Computed values

An O atom (bonded to 3 In and 1 Zn; 2.82 Å from the defect) at an O vacancy (charge 0; the missing O was bonded to 2 In and 2 Zn; nearest metals In at 1.6 Å, In at 1.8 Å, Zn at 2.3 Å, Zn at 2.5 Å and Zn at 3.2 Å) in amorphous phase of In-Ga-Zn-O with 3:1:1 cation stoichiometry was studied in r2SCAN meta-GGA (remark: not checked against measurements; a learned potential made the glass; includes a lasting rearrangement of the glass; with the core hole its sign may differ), where its O 1s binding energy shift in the initial-state approximation, relative to the O mean in the pristine film equals 0.41 eV and its initial-state O 1s core-level binding energy shift relative to the same atom in the defect-free structure equals 0.27 eV.